First-principles data

HSE06, on the structure from r2SCAN, of the electrons alone, at long wavelengths gives alpha-Bi2O2(SeO3) (Aem2) a birefringence in HSE06 of 0.125 and a refractive index in HSE06 of 2.104.
HSE06, on the structure from r2SCAN, of the electrons alone, at long wavelengths gives MgTl2F4 (I4/mmm) a birefringence in HSE06 of 0.044 and a refractive index in HSE06 of 1.785.
HSE06, on the structure from r2SCAN, of the electrons alone, at long wavelengths predicts that zinc-blende beryllium selenide has a birefringence in HSE06 of 0.000 and a refractive index in HSE06 of 2.359.
HSE06, on the structure from r2SCAN, of the electrons alone, at long wavelengths gives Y2CS (R-3m) a birefringence in HSE06 of 0.314 and a refractive index in HSE06 of 3.371.
HSE06, on the structure from r2SCAN, of the electrons alone, at long wavelengths predicts that BaBrO4Cl (Cm) has a birefringence in HSE06 of 0.285 and a refractive index in HSE06 of 1.729.
HSE06, on the structure from r2SCAN, of the electrons alone, at long wavelengths predicts that CaTa2(BO3)4 (P-1) has a birefringence in HSE06 of 0.228 and a refractive index in HSE06 of 1.782.
HSE06, on the structure from r2SCAN, of the electrons alone, at long wavelengths predicts that K4B10O19H4 (C2/c) has a birefringence in HSE06 of 0.049 and a refractive index in HSE06 of 1.514.
HSE06, on the structure from r2SCAN, of the electrons alone, at long wavelengths predicts that SrBO4Cl (Cm) has a birefringence in HSE06 of 0.179 and a refractive index in HSE06 of 1.574.
HSE06, on the structure from r2SCAN, of the electrons alone, at long wavelengths gives K2PbC2O6 (R-3m) a birefringence in HSE06 of 0.191 and a refractive index in HSE06 of 1.683.
HSE06, on the structure from r2SCAN+rVV10, of the electrons alone, at long wavelengths predicts that SrICl (Pnma) has a birefringence in HSE06 of 0.009 and a refractive index in HSE06 of 1.925.
HSE06, on the structure from r2SCAN, of the electrons alone, at long wavelengths gives LiTlC4O4 (I-4) a birefringence in HSE06 of 0.171 and a refractive index in HSE06 of 1.806.
HSE06, on the structure from r2SCAN, of the electrons alone, at long wavelengths gives magnesium chlorite (C2) a birefringence in HSE06 of 0.168 and a refractive index in HSE06 of 1.593.
HSE06, on the structure from r2SCAN+rVV10, of the electrons alone, at long wavelengths gives ZnSr2O2I2 (C2/m) a birefringence in HSE06 of 0.081 and a refractive index in HSE06 of 1.984.
HSE06, on the structure from r2SCAN, of the electrons alone, at long wavelengths predicts that KLiZnN12 (I222) has a birefringence in HSE06 of 0.413 and a refractive index in HSE06 of 1.494.
HSE06, on the structure from r2SCAN, of the electrons alone, at long wavelengths gives KLuMgCN2F4 (Pnma) a birefringence in HSE06 of 0.249 and a refractive index in HSE06 of 1.548.
HSE06, on the structure from r2SCAN+rVV10, of the electrons alone, at long wavelengths predicts that Li2CsCl3 (Pbcn) has a birefringence in HSE06 of 0.006 and a refractive index in HSE06 of 1.579.
HSE06, on the structure from r2SCAN, of the electrons alone, at long wavelengths predicts that HfO5Cl2 (I2_12_12_1) has a birefringence in HSE06 of 0.067 and a refractive index in HSE06 of 1.711.
HSE06, on the structure from r2SCAN, of the electrons alone, at long wavelengths gives Li3La7B8O24 (P1) a birefringence in HSE06 of 0.076 and a refractive index in HSE06 of 1.807.
HSE06, on the structure from r2SCAN, of the electrons alone, at long wavelengths predicts that silver thiocyanate (P6_3mc) has a birefringence in HSE06 of 0.254 and a refractive index in HSE06 of 1.776.
HSE06, on the structure from r2SCAN, of the electrons alone, at long wavelengths gives MgK2F4 (I4/mmm) a birefringence in HSE06 of 0.002 and a refractive index in HSE06 of 1.387. Experiment gives MgK2F4 (I4/mmm) a refractive index of 1.377 (tetragonal, at 589 nm, along c).
HSE06, on the structure from r2SCAN+rVV10, of the electrons alone, at long wavelengths gives AuZnCsCl4 (C2) a birefringence in HSE06 of 0.101 and a refractive index in HSE06 of 1.660.
HSE06, on the structure from r2SCAN, of the electrons alone, at long wavelengths predicts that calcium thiocyanate (C2/m) has a birefringence in HSE06 of 0.521 and a refractive index in HSE06 of 1.818.
HSE06, on the structure from r2SCAN+rVV10, of the electrons alone, at long wavelengths predicts that K2BrCl5 (P2_1/m) has a birefringence in HSE06 of 0.433 and a refractive index in HSE06 of 1.790.
HSE06, on the structure from r2SCAN, of the electrons alone, at long wavelengths predicts that HgZn2P2O8 (P-1) has a birefringence in HSE06 of 0.146 and a refractive index in HSE06 of 1.606.